Computed values

CH2CH adsorbed on the Ir(111) surface precovered with 3.9 × 10^14 C atoms/cm², simulation cell of 1.03 nm² in the surface plane by rev-vdW-DF2 (remark: the search may have missed a lower arrangement of the layer) → Bader charge on the adsorbate (net) -0.17 e, adsorbate-induced work function change -0.38 eV, highest adsorbate normal-mode frequency (harmonic approximation) 3001 cm⁻¹
Ti(NH3)Br adsorbed on N/Ti-terminated TiN(100) by rev-vdW-DF2 → Bader charge on the adsorbate (net) 0.37 e, work function shift on adsorption at 1 adsorbate per 1.07 nm² -0.26 eV, highest adsorbate normal-mode frequency (harmonic approximation) 3402 cm⁻¹
cyclo[CCH(O)CHCHCH](ads) on Rh(211) by rev-vdW-DF2 → Bader charge on the adsorbate (net) -0.74 e, work function shift on adsorption at 1 adsorbate per 1.07 nm² -0.51 eV, highest adsorbate normal-mode frequency (harmonic approximation) 3072 cm⁻¹
XeF2 adsorbed on Cl-terminated Ge(100)-(2×1) with one Cl per dimer atom, molecular adsorption, coverage 0.78 nm⁻² by r²SCAN+rVV10 (remark: at best metastable, as a reacted form is lower in r2SCAN+rVV10) → Bader charge on the adsorbate (net, positive for electron loss) -0.03 e, adsorption-induced vacuum level shift -0.12 eV
MoHO2Br/Mo(110) adsorption system by rev-vdW-DF2 (remark: some starts fell apart, so it may be short-lived) → Bader charge on the adsorbate (net) -2.21 e, work function shift on adsorption at 1 adsorbate per 1.12 nm² -0.31 eV, highest adsorbate normal-mode frequency (harmonic approximation) 1393 cm⁻¹
N2O on OH-terminated 4H-SiC(0001), all top-layer Si dangling bonds capped by OH, molecular adsorption, coverage 1.02 nm⁻² by r²SCAN+rVV10 (remark: an idealized termination) → Bader charge on the adsorbate (net, positive for electron loss) 0.00 e, adsorption-induced vacuum level shift -0.03 eV
CH2CHCC/Ru(10-15) adsorption system by rev-vdW-DF2 → Bader charge on the adsorbate (net) -0.84 e, work function shift on adsorption at 1 adsorbate per 1.35 nm² -0.19 eV, highest adsorbate normal-mode frequency (harmonic approximation) 3114 cm⁻¹
SiI adsorbed on the Si-terminated (10-11) surface of hexagonal MoSi2 by rev-vdW-DF2 → Bader charge on the adsorbate (net) -0.12 e, work function shift on adsorption at 1 adsorbate per 1.07 nm² -0.02 eV, highest adsorbate normal-mode frequency (harmonic approximation) 394 cm⁻¹
atomic Sc adsorbed on Sc/Si-terminated ScSi(010) (axes c < a < b) by rev-vdW-DF2 (remark: the program warned about an electronic state) → Bader charge on the adsorbate (net) 0.19 e, work function shift on adsorption at 1 adsorbate per 1.16 nm² 0.12 eV, highest adsorbate normal-mode frequency (harmonic approximation) 201 cm⁻¹
CHCHCHCHCHO/Cu(111) adsorption system by rev-vdW-DF2 → Bader charge on the adsorbate (net) -0.90 e, work function shift on adsorption at 1 adsorbate per 0.9 nm² -0.55 eV, highest adsorbate normal-mode frequency (harmonic approximation) 3059 cm⁻¹
SiMe2(NMe2)2 adsorbed on fluorinated monoclinic ZrO2(-111), with 18.0 F per nm², molecular adsorption, coverage 0.75 nm⁻² by r²SCAN+rVV10 (remark: the surface is metastable, as it has a lower form; a bond of the surface opens) → Bader charge on the adsorbate (net, positive for electron loss) 0.31 e, adsorption-induced vacuum level shift -2.51 eV
CCC/CoSi(100) with mixed Co/Si termination by rev-vdW-DF2 → Bader charge on the adsorbate (net) -2.46 e, work function shift on adsorption at 1 adsorbate per 1.17 nm² 0.03 eV, highest adsorbate normal-mode frequency (harmonic approximation) 1575 cm⁻¹
ZnEt2 adsorbed on a free monolayer of h-BN, molecular adsorption, coverage 0.74 nm⁻² by r²SCAN+rVV10 → Bader charge on the adsorbate (net, positive for electron loss) -0.01 e, adsorption-induced vacuum level shift 0.04 eV
CH3CH(CH3)NCHCNC(CH3)CH3/Ni(111) adsorption system by rev-vdW-DF2 → Bader charge on the adsorbate (net) -0.59 e, work function shift on adsorption at 1 adsorbate per 1.32 nm² -1.34 eV, highest adsorbate normal-mode frequency (harmonic approximation) 3033 cm⁻¹
SiMe3(NEt2) adsorbed on bare W(110), molecular adsorption, coverage 0.88 nm⁻² by r²SCAN+rVV10 → Bader charge on the adsorbate (net, positive for electron loss) -0.10 e, work function shift upon adsorption -1.56 eV
OH(ads) on Si0.5Ge0.5(100)-(2×1)-H, with two H per dimer, one on each atom, molecular adsorption, coverage 0.82 nm⁻² by r²SCAN+rVV10 (remark: one random arrangement of the alloy; a bond of the surface opens) → Bader charge on the adsorbate (net, positive for electron loss) -0.85 e, adsorption-induced vacuum level shift 0.18 eV, modulus of the adsorbate's Hirshfeld-projected spin magnetic moment 0.00 μB
W(NtBu)2(NMe2)2 adsorbed on bare C54-TiSi2(001), molecular adsorption, coverage 0.64 nm⁻² by r²SCAN+rVV10 (remark: partly dissociated, with a bond stretched by over 18%; the thin slab distorts; the surface is metastable, as it has a lower form; a bond of the surface opens) → Bader charge on the adsorbate (net, positive for electron loss) -0.97 e, work function shift upon adsorption -0.31 eV
atomic Cl adsorbed on Al-terminated θ-CuAl2(001) precovered with 13.7 O per nm², 1.46 nm² cell by rev-vdW-DF2 (remark: the surface itself rearranges; the layer rearranges into a lower form than its reference; the layer has a lower arrangement that the search missed; may include a further rebuilding of the surface) → Bader charge on the adsorbate (net) -0.82 e, adsorbate-induced work function change 0.10 eV, highest adsorbate normal-mode frequency (harmonic approximation) 263 cm⁻¹
NF3 adsorbed on hydroxylated bixbyite Y2O3(111), with 3.1 bridging OH per nm², coverage 0.52 per nm², intact by r²SCAN+rVV10 (remark: at best metastable, as a reacted form is lower in r2SCAN+rVV10) → Bader charge on the adsorbate (net, positive for electron loss) -0.04 e, adsorption-induced vacuum level shift -0.06 eV
WCl6 adsorbed on hydroxylated monoclinic HfO2(-111), with 2.3 terminal OH and 2.3 bridging OH per nm², coverage 0.76 per nm², intact by r²SCAN+rVV10 (remark: at best metastable, as a reacted form is lower in r2SCAN+rVV10; a bond of the surface opens) → Bader charge on the adsorbate (net, positive for electron loss) -0.37 e, adsorption-induced vacuum level shift 0.49 eV
CH2CCCHCHCH/IrAl(110) with mixed Al/Ir termination by rev-vdW-DF2 → Bader charge on the adsorbate (net) -1.11 e, work function shift on adsorption at 1 adsorbate per 1.02 nm² -0.76 eV, highest adsorbate normal-mode frequency (harmonic approximation) 3095 cm⁻¹
AlH(CH3)2F adsorbed on Al-terminated γ-TiAl(110) by rev-vdW-DF2 (remark: some starts fell apart, so it may be short-lived) → Bader charge on the adsorbate (net) -0.95 e, work function shift on adsorption at 1 adsorbate per 1.37 nm² 0.20 eV, highest adsorbate normal-mode frequency (harmonic approximation) 3001 cm⁻¹
NH2/NiAl(110) with mixed Al/Ni termination by rev-vdW-DF2 → Bader charge on the adsorbate (net) -0.85 e, work function shift on adsorption at 1 adsorbate per 0.94 nm² -0.50 eV, highest adsorbate normal-mode frequency (harmonic approximation) 3376 cm⁻¹
C2H2 adsorbed at the fluorinated (0001) face of α-Al2O3, 15.3 bridging F per square nanometre, molecular adsorption, coverage 0.73 nm⁻² by r²SCAN+rVV10 (remark: some Bader basins are ill defined) → Bader charge on the adsorbate (net, positive for electron loss) 0.02 e